Simulation summary

compound & system & method & remark & result \\
\hline
the aqueous equilibrium [Ce(C2H6O7P2)(OH)(H2O)5]⁺ ⇌ [Ce(C2H5O7P2)(OH)(H2O)4] + H2O + H⁺ & ligand, in any protonation state: 1-hydroxyethane-1,1-diphosphonate & PBE0-D3(BJ)/SMD//B3LYP-D4 with no outer waters and a literature proton hydration energy & the same calculation in ωB97M-V/SMD missed its lab check; the method's mean absolute error on like measurements is 4.1 log units & pKa (25 °C) 3.3 \\
the aqueous equilibrium [Ta(C3H2O4)(C3H3O4)(OH)2(H2O)] ⇌ [Ta(C3H2O4)(C3H3O4)(OH)3]⁻ + H⁺ & ligand, in any protonation state: malonate & ωB97M-V/SMD//B3LYP-D4 with 12 explicit outer waters & this method missed its lab check; the method's mean absolute error on like measurements is 1.6 log units & pKa (25 °C) -1.6; Δ$_r$G° at 25 °C -9.1 kJ/mol \\
acid dissociation [Cd(CH$_2$N$_5$)(H$_2$O)$_5$]⁺ ⇌ [Cd(CH$_2$N$_5$)(OH)(H$_2$O)$_4$] + H⁺ in water & ligand, in any protonation state: 5-aminotetrazolate & ωB97M-V/SMD//B3LYP-D4 with 12 explicit outer waters plus a DLPNO-CCSD(T) correction found without them & the same calculation in ωB97M-V/SMD missed its lab check; the method's mean absolute error on like measurements is 1.9 log units & pKa (25 °C) 9.3 \\
aqueous equilibrium [As(C2H4NO2)(OH)5]⁻ ⇌ [AsO3(C2H4NO2)]²⁻ + 2 H2O + H⁺ & ligand, in any protonation state: glycinate & ωB97M-V/C-PCM//B3LYP-D4 with no outer waters and a literature proton hydration energy & the same calculation in ωB97M-V/SMD missed its lab check & pKa (25 °C) 14.1 \\
the aqueous equilibrium [B(C2O4)(OH)(H2O)] ⇌ [B(C2O4)(OH)2]⁻ + H⁺ & ligand, in any protonation state: oxalate & ωB97M-V/SMD//B3LYP-D4 with 12 explicit outer waters & this method missed its lab check; the method's mean absolute error on like measurements is 1.6 log units; a species often fell apart among outer waters & pKa (25 °C) 0.4; Δ$_r$G° at 25 °C 2.0 kJ/mol \\
equilibrium [As(C$_3$H$_2$O$_4$)(OH)$_4$]⁻ ⇌ [AsO$_2$(C$_3$H$_2$O$_4$)(OH)]²⁻ + H$_2$O + H⁺ in aqueous solution & ligand, in any protonation state: malonate & PBE0-D3(BJ)/SMD//B3LYP-D4 with 12 explicit outer waters & the same calculation in ωB97M-V/SMD missed its lab check; the method's mean absolute error on like measurements is 2.2 log units & pKa (25 °C) 5.3 \\
acid dissociation [Fe(C$_2$H$_4$NO$_2$)(H$_2$O)$_4$]⁺ ⇌ [Fe(C$_2$H$_4$NO$_2$)(OH)(H$_2$O)$_3$] + H⁺ in water & ligand, in any protonation state: glycinate & ωB97M-V/C-PCM//B3LYP-D4 with no outer waters and a literature proton hydration energy & the same calculation in ωB97M-V/SMD missed its lab check & pKa (25 °C) 9.0 \\
acid dissociation [La(C$_2$O$_4$)(H$_2$O)$_6$]⁺ ⇌ [La(C$_2$O$_4$)(OH)(H$_2$O)$_5$] + H⁺ in water & ligand, in any protonation state: oxalate & r²SCAN-D4/SMD//B3LYP-D4 with 12 explicit outer waters & the same calculation in ωB97M-V/SMD missed its lab check; the method's mean absolute error on like measurements is 2.6 log units & pKa (25 °C) 6.8 \\
formation of [Bi(C$_6$H$_4$O$_2$)(H$_2$O)$_3$]⁺(aq) from [Bi(C$_6$H$_5$O$_2$)(H$_2$O)$_6$]²⁺(aq) with release of H⁺ and 3 H$_2$O into solution & ligand, in any protonation state: catecholate & LC-ωPBE-D3(BJ)/SMD//B3LYP-D4 with no outer waters and a literature proton hydration energy & the same calculation in ωB97M-V/SMD missed its lab check; the method's mean absolute error on like measurements is 4.1 log units & pKa (25 °C) -8.0 \\
protolytic equilibrium [Ba(C$_4$H$_4$O$_6$)(H$_2$O)$_6$] ⇌ [Ba(C$_4$H$_4$O$_6$)(OH)(H$_2$O)$_5$]⁻ + H⁺ in aqueous medium & ligand, in any protonation state: L-tartrate & ωB97M-V/C-PCM//B3LYP-D4 with no outer waters and a literature proton hydration energy & the same calculation in ωB97M-V/SMD missed its lab check & pKa (25 °C) 15.4 \\
aqueous reaction [Y(H$_2$PO$_4$)(H$_2$O)$_7$]2+ + H$_2$O ⇄ [Y(HPO$_4$)(H$_2$O)$_8$]+ + H+ & ligand, in any protonation state: phosphate & ωB97M-V/SMD//B3LYP-D4 with no outer waters and a literature proton hydration energy & this method missed its lab check; the method's mean absolute error on like measurements is 4.1 log units & pKa (25 °C) 4.1; Δ$_r$G° at 25 °C 23.3 kJ/mol \\
solution-phase equilibrium [Co(C$_2$HO$_4$)(H$_2$O)$_5$]²⁺ ⇌ [Co(C$_2$O$_4$)(H$_2$O)$_4$]⁺ + H⁺ + H$_2$O (solvent: water) & ligand, in any protonation state: oxalate & PBE0-D3(BJ)/SMD//B3LYP-D4 with no outer waters and a literature proton hydration energy & the same calculation in ωB97M-V/SMD missed its lab check; the method's mean absolute error on like measurements is 4.1 log units & pKa (25 °C) -10.9 \\
protolytic equilibrium [Sn(C$_3$H$_2$O$_4$)(OH)$_2$(H$_2$O)$_2$] ⇌ [Sn(C$_3$H$_2$O$_4$)(OH)$_3$(H$_2$O)]⁻ + H⁺ in aqueous medium & ligand, in any protonation state: malonate & PBE0-D3(BJ)/SMD//B3LYP-D4 with 12 explicit outer waters & the same calculation in ωB97M-V/SMD missed its lab check; the method's mean absolute error on like measurements is 2.2 log units & pKa (25 °C) 3.8 \\
the aqueous equilibrium [Fe(C6H4O2)(H2O)4] ⇌ [Fe(C6H4O2)(OH)(H2O)2]⁻ + H2O + H⁺ & ligand, in any protonation state: catecholate & PBE0-D3(BJ)/SMD//B3LYP-D4 with 12 explicit outer waters & the same calculation in ωB97M-V/SMD missed its lab check; the method's mean absolute error on like measurements is 2.2 log units & pKa (25 °C) 8.3 \\
acid dissociation [Ru(C$_5$H$_7$O$_2$)(H$_2$O)$_4$]⁺ ⇌ [Ru(C$_5$H$_7$O$_2$)(OH)(H$_2$O)$_3$] + H⁺ in water & ligand, in any protonation state: acetylacetonate & DLPNO-CCSD(T)/CBS//B3LYP-D4 plus ωB97M-V/SMD solvation with no outer waters and a literature proton hydration energy & the same calculation in ωB97M-V/SMD missed its lab check; the method's mean absolute error on like measurements is 4.4 log units; a structure keeps a stray imaginary mode & pKa (25 °C) 12.9 \\
protolytic equilibrium [Te(HO$_2$)(OH)$_3$] ⇌ [TeO(HO$_2$)(OH)$_2$]⁻ + H⁺ in aqueous medium & ligand, in any protonation state: peroxide & ωB97M-V/SMD//B3LYP-D4 with no outer waters and a literature proton hydration energy & this method missed its lab check; the method's mean absolute error on like measurements is 4.1 log units & pKa (25 °C) 6.5; Δ$_r$G° at 25 °C 37.3 kJ/mol \\